Calculated properties

Task: estimate the optB88-vdW result for a (11-20)-oriented Ge7 Ta10 surface in P-31m (7.7 Å thick).
Answer: computed band gap Eg 0.0 eV

Task: estimate the r2SCAN+rVV10 result for a sheet of Bi2 Ga1 Sb1 Te6 in Pm (layer number N = 1).
Answer: computed band gap Eg 0.3 eV